Simulation summary

- CoPtRu2Si5 (P3m1): HSE06 (remark: doubtful: it includes the strain energy of another functional's geometry) formation energy -0.3 eV/atom
- trigonal In$_4$Al$_2$SbAs$_5$ (P3m1): r²SCAN formation energy -0.4 eV/atom
- orthorhombic SnGe$_5$Pb$_2$ (Pmm2): HSE06 (remark: doubtful: it includes the strain energy of another functional's geometry) formation energy 0.2 eV/atom
- orthorhombic CaIrIn$_2$ (Cmcm): GGA-PBEsol formation energy -0.5 eV/atom
- tetragonal PtNi$_2$Si (I$\bar{4}$m2): GGA-PBEsol formation energy -0.5 eV/atom
- tetragonal UCoAs$_2$ (P4/nmm): MS-B86bl (remark: doubtful: it includes the strain energy of another functional's geometry) formation energy -0.5 eV/atom
- CsZn4P2As (P4/mmm): PET-OMat-S (machine-learned potential) formation energy -0.3 eV/atom
- trigonal Cs$_3$BiAs$_6$Se$_{12}$ (P$\bar{3}$): MS1 (remark: doubtful: it includes the strain energy of another functional's geometry) formation energy -0.5 eV/atom
- tetragonal YHfSb (P4/nmm): WC formation energy -0.8 eV/atom
- tetragonal CuAgB$_2$S$_4$ (I$\bar{4}$): r2SCAN+D3(BJ) (remark: doubtful: it includes the strain energy of another functional's geometry) formation energy -0.4 eV/atom
- monoclinic Ca$_4$N$_4$ClF (C2): r²SCAN formation energy -1.6 eV/atom
- Ba2TlP2 (Cmc21): optB88-vdW (remark: doubtful: it includes the strain energy of another functional's geometry) formation energy -0.9 eV/atom
- monoclinic HfSn$_2$S$_6$ (C2/m): vdW-DF-cx (remark: doubtful: it includes the strain energy of another functional's geometry) formation energy -1.0 eV/atom
- triclinic La$_2$TaNbO$_8$ (P$\bar{1}$): r²SCAN formation energy -3.5 eV/atom
- tetragonal Rb$_2$BaSiSe$_4$ (I$\bar{4}$2m): MACE-MPA-0 (machine-learned potential) formation energy -1.1 eV/atom
- tetragonal NiPtAl$_2$ (P4/mmm): PET-OMat-S (machine-learned potential) formation energy -0.8 eV/atom
- CsCl-type MgLa: TPSS formation energy -0.1 eV/atom; vs expt.: formation enthalpy -0.126 eV/atom (β-brass type, 292 K)
- orthorhombic Zn$_8$Se$_5$STe$_2$ (F222): GGA-PBEsol formation energy -0.3 eV/atom
- monoclinic MnRh$_2$SeO$_8$ (P2/m): GGA-PBEsol (remark: doubtful) formation energy -1.0 eV/atom
- rhombohedral MgV$_3$Fe$_8$ (R3m): r²SCAN (remark: doubtful) formation energy 0.1 eV/atom
- tetragonal Ba$_2$Zn$_7$Ge (P$\bar{4}$m2): r²SCAN formation energy -0.2 eV/atom
- monoclinic TiPtSe$_4$ (P2/m): rev-vdW-DF2 formation energy -0.7 eV/atom
- RbLi3Ga4H4 (Pm): r²SCAN formation energy -0.2 eV/atom
- rhombohedral Ti$_2$ZnN (R$\bar{3}$m): SCAN (remark: doubtful: it includes the strain energy of another functional's geometry) formation energy -1.2 eV/atom
- trigonal InScB$_2$N$_4$ (P3m1): RPA@r2SCAN formation energy -0.3 eV/atom
- NbMo2Te6 (C2/m): rVV10 formation energy -0.2 eV/atom
- rhombohedral GaSc$_7$N$_8$ (R$\bar{3}$m): GGA-PBEsol formation energy -1.8 eV/atom
- NiCu5Sn2 (Pmm2): LDA (remark: doubtful: it includes the strain energy of another functional's geometry) formation energy 0.0 eV/atom
- Sc8AsP3Sb4 (I4/mmm): PET-OMat-S (machine-learned potential) formation energy -1.1 eV/atom
- cubic KBaBi (F$\bar{4}$3m): r²SCAN formation energy -0.9 eV/atom
- tetragonal Nb$_4$CrCuB$_4$ (P4/m): OFR2 formation energy -0.6 eV/atom
- monoclinic NaNi$_2$In$_2$ (C2/m): HSE06 formation energy 0.0 eV/atom